Computed values

surface reaction TiCl4(ads) + AlH2(ads) → AlH2Cl(ads) + TiCl3(ads) on Al-terminated Al3Ti(110); r2SCAN+rVV10//rev-vdW-DF2 (remark: this method puts whole depositions too far uphill; may include the slab's own magnetism); reaction energy (each species adsorbed separately) -0.05 eV